Formula  System  Method  Remark  E_vert(+2→+1) referenced to the valence band maximum [eV]  Vertical trap depth below the conduction band edge for q = +2 → +1 [eV]
melt-quenched amorphous gallium-oxygen (40 at.% Ga and 60 at.% O)  Mo_Ga, average over sites  hybrid DFT (HSE06)  this method missed its lab check; a learned potential made the glass; often inside a band  3.77  -0.02